First-principles data

At the rev-vdW-DF2 level, the reaction Ti(CH3CH(CH3)O)2* → Ti(CH3CH(CH3)O)* + CH3CH(CH3)O* on Al-terminated γ-TiAl(110) (remark: this method missed its lab check) shows a reaction barrier measured from the adsorbed reactant of 1.28 eV. According to HSE06-D3(BJ)//r2SCAN+rVV10, the reaction Cl* + H* → HCl(g) (recombinative desorption) at the two atoms of the upper terrace's last dimer (Si-Cl and Si-H) on otherwise H-passivated Si(001)-2×1 surface with rebonded SB steps (4.73 nm² cell) (remark: r2SCAN+rVV10 missed its lab check on barriers; a bare dimer is flat rather than buckled in some state) has an E_a of 2.63 eV, a reverse barrier from the adsorbed products of 0.03 eV and an overall energy barrier including desorption (largest rise from any state to a later one) of 2.90 eV.